First-principles data

r2SCAN gives CsO3Rb5 [Amm2] a formation enthalpy of -1.02 eV per atom.